First-principles data

Calculations on Ru(chd) adsorbed on Ru(10-11) (chd: 1,3-cyclohexadiene) with rev-vdW-DF2 yield a shortest Ru(adsorbate)–Ru(surface) bond length of 2.33 Å, a d(C_ads–Ru_surf), shortest of 2.17 Å, a longest C–C bond in the adsorbed species of 1.53 Å and a d(Ru–C) in the adsorbate of 2.08 Å.